{"compound": "alpha-Al2O3", "space_group": "R-3c", "system": "Rh on Al's site, charge -3, spin 1/2, about C1 symmetry", "method": "DD-PBE0 on HSE06 geometries", "remark": "this charge is never the stable one", "N↑ − N↓ summed over all Al atoms [electrons]": -0.01, "N↑ − N↓ summed over all O atoms [electrons]": 0.15, "N↑ − N↓ summed over all Rh atoms [electrons]": 0.86}
{"compound": "wurtzite aluminum nitride", "system": "Tc at the Al position, charge -2, spin 2, about Cs symmetry", "method": "hybrid DFT (HSE06)", "N↑ − N↓ summed over all Al atoms [electrons]": 0.39, "N↑ − N↓ summed over all N atoms [electrons]": 0.68, "N↑ − N↓ summed over all Tc atoms [electrons]": 2.93}